Computed values

ScRuSi [P6̄2m, #189] / r2SCAN / density: 6.28 g/cm³ / energy above competing phases: -103 meV/atom / cohesive energy: 5.97 eV/atom / states at Fermi level: 0.21 per eV per atom
LuTiTaB₆ [P6̄m2, #187] / r2SCAN / density: 9.17 g/cm³ / cohesive energy: 6.93 eV/atom / states at Fermi level: 0.10 per eV per atom
LiMnAs [Fddd, #70] / r2SCAN / density: 4.20 g/cm³ / cohesive energy: 3.25 eV/atom; vs expt.: LiMnAs (LiMnP type, P4/nmm): density = 4.02 g/cm³ (measured density)
La₃CoSb₄Te₂ [P2₁/m, #11] / r2SCAN / density: 7.00 g/cm³ / energy above competing phases: 35 meV/atom / cohesive energy: 4.31 eV/atom / states at Fermi level: 0.25 per eV per atom
RbCu₂TaTe₄ [Ama2, #40] / r²SCAN+rVV10 / density: 6.08 g/cm³ / energy above competing phases: -8 meV/atom / cohesive energy: 3.96 eV/atom
Ba₂AgAuSb₂ [P6̄m2, #187] / PBE / density: 7.11 g/cm³ / energy above competing phases: 0 meV/atom / cohesive energy: 3.33 eV/atom / states at Fermi level: 0.023 per eV per atom
YFe₂B₂ [I4/mmm, #139] / PBE / density: 6.01 g/cm³ / energy above competing phases: -5 meV/atom / cohesive energy: 5.76 eV/atom / states at Fermi level: 0.54 per eV per atom
Cu2MgMn3O8 [R-3m] / r²SCAN+rVV10 / density: 5.30 g/cm³ / energy above competing phases: 16 meV/atom / cohesive energy: 5.00 eV/atom
SrRu2O6 [Pmn21] / r2SCAN / density: 5.74 g/cm³ / energy above competing phases: 144 meV/atom / cohesive energy: 5.01 eV/atom
K₂CSe₃ [C2/c, #15] / r2SCAN / density: 2.95 g/cm³ / energy above competing phases: 324 meV/atom / cohesive energy: 3.29 eV/atom
Mg₂In₅Ga [P4/mmm, #123] / PBE / density: 5.84 g/cm³ / energy above competing phases: 8 meV/atom / cohesive energy: 2.20 eV/atom / states at Fermi level: 0.42 per eV per atom
Ca₂Cu₂ThSe₅ [C2/m, #12] / r²SCAN+rVV10 / density: 5.88 g/cm³ / energy above competing phases: 69 meV/atom / cohesive energy: 4.79 eV/atom
CsKTe₃ [Cmc2₁, #36] / r²SCAN+rVV10 / density: 4.46 g/cm³ / energy above competing phases: 29 meV/atom / cohesive energy: 2.70 eV/atom
Gd₂Mn₇Bi₉ [P3̄m1, #164] / r²SCAN+rVV10 / density: 9.30 g/cm³ / energy above competing phases: 35 meV/atom / cohesive energy: 3.35 eV/atom / states at Fermi level: 0.31 per eV per atom
Mn2Ni4ZnAl [P4/mmm] / r2SCAN / density: 7.59 g/cm³ / energy above competing phases: 1 meV/atom / cohesive energy: 4.16 eV/atom / states at Fermi level: 0.57 per eV per atom
SrCa₅P₄ [C2, #5] / LAK / density: 2.27 g/cm³ / energy above competing phases: 63 meV/atom
Pt(O₂)F₆ [P1̄, #2] / r2SCAN / density: 4.48 g/cm³ / energy above competing phases: -48 meV/atom / cohesive energy: 2.86 eV/atom / states at Fermi level: 0.58 per eV per atom
TlCuFe₂Se₄ [P4₁22, #91] / r²SCAN+rVV10 / density: 5.71 g/cm³ / cohesive energy: 3.77 eV/atom
GdCuGa [Pnma, #62] / r2SCAN / density: 8.40 g/cm³ / energy above competing phases: -18 meV/atom / cohesive energy: 4.10 eV/atom / states at Fermi level: 0.56 per eV per atom
NaCuV2O6 [C2/c] / r2SCAN / density: 3.80 g/cm³ / energy above competing phases: 2 meV/atom / cohesive energy: 5.34 eV/atom
Na3ScF6 [P21/c] / PBE / density: 2.75 g/cm³ / energy above competing phases: -43 meV/atom / cohesive energy: 4.69 eV/atom; vs expt.: density = 2.87 g/cm³ (β, X-ray density, X-ray diffraction)
ZnMn₂(BO₃)₂ [P2₁2₁2, #18] / r2SCAN / density: 4.41 g/cm³ / energy above competing phases: 28 meV/atom / cohesive energy: 5.57 eV/atom
PrAu2Si2 [I4/mmm] / PBE / density: 10.07 g/cm³ / energy above competing phases: -70 meV/atom / states at Fermi level: 0.26 per eV per atom
Li₄Ti₂V₃O₉ [C2/m, #12] / r²SCAN+U / density: 4.30 g/cm³ / energy above competing phases: -1 meV/atom